DFT results

When a two-dimensional structure of ordered In0.75Ga0.25Se is calculated with r²SCAN, the formation energy is -0.7 eV/atom.

We ran MACE-MPA-0 (machine-learned potential) on Hf2FeIn (space group No. 123) (remark: without LO-TO splitting) and found that its highest zone-center phonon frequency is 140 cm-1.

We ran r²SCAN on Pd8SnAs2 (space group No. 2) and found that its formation energy is -0.4 eV/atom.

We ran MGGAC on Rb2AuCuTe2 (space group No. 12) and found that its mean electron effective mass is 0.38 m_e.

We ran HSE on a rhenium atom occupying a tantalum lattice site (Re_Ta) in fergusonite gadolinium tantalate (space group No. 15) (x_Re = 25%) and found that its calculated gap between filled and empty levels is 2.344 eV, its net spin moment of the cell is 30 μB and its largest spin moment on one atom is 6.955 μB.

We ran r²SCAN-L on CsGaCl3(010) (space group No. 2) (13.3 Å thick film) and found that its electron affinity is 1.8 eV.

When the neutral tantalum vacancy (V_Ta) (site 2 of 2) in Ta3PbS6 (space group No. 193) (40-atom simulation cell) is calculated with HSE12s, the density of states within about 0.4 eV of the Fermi level is 0.268 states/eV per atom.

We ran rVV10 on a neutral Sn vacancy (site 2 of 2) in Sn2Pt2S3Se5 (space group P3m1) (48-atom cell, from the pure elements) and found that its formation energy is 3.7 eV.

When an aluminum atom occupying a mercury lattice site (Al_Hg) in Hg2NiTeO6 (space group No. 148) (1/8 substitution) is calculated with r²SCAN (remark: not the ground state; doubtful: the moment doesn't fit the electron count, so bands are partly filled on this k-mesh), the net spin moment of the cell is 7.79 μB and the largest spin moment on one atom is 1.679 μB.

When SnGe3Pb3C3 (space group R3m) is calculated with rVV10, the volume is 21 Å³/atom.

When Si4C3Ge (space group No. 6) is calculated with GGA-PBEsol, the formation energy is 0.1 eV/atom.

When a bismuth atom occupying a palladium lattice site (Bi_Pd) (site 2 of 2) in TiAl3-type Pd3In (space group No. 139) (1/24 substitution) is calculated with r²SCAN, the lattice constant a is 4.081 Å, the lattice constant c is 7.874 Å, the mean distance from the doped site to its 12 nearest neighbours is 2.926 Å and the change in volume per atom is 2.588 %.

When the (110) surface of Nb3SiN (space group Cmcm) (9.4 Å film) is calculated with r²SCAN, the mean distance to the nearest neighbour is 2.197 Å, the distance between the film's outermost nuclei is 8.426 Å and the shortest distance between two atoms is 2.039 Å.

When Ca2Au2Cu (space group No. 71) is calculated with AM05 (remark: doubtful: it relaxed to a cell whose proportions differ from the given one's by over 8%; without LO-TO splitting), the highest zone-center phonon frequency is 212 cm-1.

When Cr3MoC2 (space group No. 42) is calculated with RPA@r²SCAN, the energy of mixing from Cr2C and Mo2C in the I4/mcm structure is 43.31 meV/atom.

When a fluorine atom occupying an oxygen lattice site (F_O) (site 3 of 4) in BaSc2HfO6 (space group No. 26) (x_F = 4.17%) is calculated with HSE, the calculated widest gap near the Fermi level is 5.120 eV and the calculated gap between filled and empty levels is 0.000 eV.